Calculated properties

crystal & system & method & remark & result \\
\hline
short-circuited metal-insulator-metal stack of Ru(0001), monoclinic P21/c HfO$_{2}$(001) and Ru(0001) & 8 cation planes thick, clamped to the polar phase's lattice, twofold axis a along the polar phase's long axis, hcp Ru strained to fit the film, abrupt single-domain model & r2SCAN+rVV10 & not checked against measurements; the electrode is strained by up to 6.4% & out-of-plane polarization P$_{z}$ of the film's central structure, evaluated at zero field with cubic fluorite as the reference 0.0 μC/cm²; D at the film center 0.0 μC/cm²; out-of-plane lattice strain in the center of the film relative to bulk under the same in-plane strain 0.4 % \\
wurtzite Ga$_{0.67}$Sc$_{0.33}$N(0001) film sandwiched between Al-terminated RuAl(001) electrodes under short-circuit conditions & 8-cation-layer monodomain film, minority cations ordered in zigzag chains, sharp interfaces, CsCl-structure RuAl electrodes strained to the film lattice & r2SCAN+rVV10 & not checked against measurements & P$_{z}$(mid-film structure) − P$_{z}$(layered hexagonal) at zero field 114.8 μC/cm²; D at the film center 114.1 μC/cm²; out-of-plane lattice strain in the center of the film relative to bulk under the same in-plane strain 0.1 %; bulk value of the average out-of-plane cation–anion polar shift 0.58 angstrom \\
short-circuited HfN(111)/Hf$_{0.5}$Zr$_{0.5}$O$_{2}$(001)/HfN(111) capacitor with a polar Pca2_1 film and N-terminated electrodes & film thickness 8 cation planes, ordered cation arrangement, misfit strain taken up by rock-salt HfN, sharp interfaces, no domain walls, P measured from cubic fluorite & r2SCAN+rVV10 & not checked against measurements; the electrode is strained by up to 5.3%; an electrode reconstructed & out-of-plane polarization P$_{z}$ of the film's central structure, evaluated at zero field with cubic fluorite as the reference 48.7 μC/cm²; out-of-plane lattice strain in the center of the film relative to bulk under the same in-plane strain 0.2 % \\
a shorted capacitor of polar (Pca21) Hf0.5Zr0.5O2 (001) between V(111) electrodes & 8 cation planes thick, ordered alloy, bcc V strained to fit the film, abrupt single-domain model, polarization counted from cubic fluorite & r2SCAN+rVV10 & not checked against measurements; an electrode reconstructed & out-of-plane polarization P$_{z}$ of the film's central structure, evaluated at zero field with cubic fluorite as the reference 56.8 μC/cm²; D at the film center 57.4 μC/cm²; out-of-plane lattice strain in the center of the film relative to bulk under the same in-plane strain 0.0 % \\
wurtzite Al$_{0.67}$Sc$_{0.33}$N(0001) film sandwiched between Ti-terminated TiN(111) electrodes under short-circuit conditions & 8 cation planes thick, ordered alloy with zigzag chains of the rarer cation, rock-salt TiN strained to fit the film, single domain, with Ga in place of all the outermost cations at its top interface, polarized toward the top interface & r2SCAN+rVV10 & not checked against measurements; the electrode is strained by up to 5.6%; an interface reacted & P$_{z}$(mid-film structure) − P$_{z}$(layered hexagonal) at zero field 105.7 μC/cm²; D at the film center 106.0 μC/cm²; out-of-plane lattice strain in the center of the film relative to bulk under the same in-plane strain 0.3 % \\
short-circuited metal-insulator-metal stack (metal: W(110), insulator: wurtzite ZnO(0001)) & d = 8 cation planes, bcc W strained onto the film lattice, single-domain state & r2SCAN+rVV10 & not checked against measurements; an interface reacted; a band edge is near the Fermi level in r2SCAN+rVV10, so carriers may spill into the film & P$_{z}$(mid-film structure) − P$_{z}$(layered hexagonal) at zero field 85.9 μC/cm² \\
short-circuited W(110)/Hf$_{0.5}$Zr$_{0.5}$O$_{2}$(001)/W(110) capacitor with a polar Pca2_1 film & 8 cation planes thick, ordered alloy, bcc W strained to fit the film, single domain, polarization counted from cubic fluorite, with Ga in place of all the outermost cations and 1/2 O removed for each outermost cation at its top interface, polarized toward the top interface & r2SCAN+rVV10 & not checked against measurements; an interface reacted & out-of-plane polarization P$_{z}$ of the film's central structure, evaluated at zero field with cubic fluorite as the reference 57.4 μC/cm²; D at the film center 58.2 μC/cm²; out-of-plane lattice strain in the center of the film relative to bulk under the same in-plane strain -0.1 % \\